r2SCAN+rVV10 predicts that monoclinic C13H16O5 (C2) has a hole mass (along b) of 3.4 m_e and a hole mass (along a) of 28 m_e.
r2SCAN+rVV10 predicts that C12H12F5NO4Ti (P-1) has a hole mass (at 4° from a) of 9.9 m_e and a hole mass (at 6° from c) of 37 m_e.
r2SCAN+rVV10 gives triclinic CsPH2Cl8 (P-1) a hole mass (at 5° from the normal to the bc plane) of 5.7 m_e, a hole mass (along c) of 8.8 m_e and a hole mass (normal to the ac plane) of 31 m_e.
DFT-r2SCAN gives orthorhombic rubidium lead tin oxide Rb2PbSnO4 (Pmn21) a hole mass (along a) of 0.35 m_e, a hole mass (along b) of 31 m_e and a hole mass (along c) of 36 m_e.